Calculated properties

Sc₂GeSe₄ (Fd-3m) | DFT-HSE06 | calculated bandgap 1.3 eV